formula, space group, method, net magnetic moment μ [μB per atom]
magnesium iron nickel oxide (Mg2FeNi3O8), "R-3m, #166", PBE+U, 0.57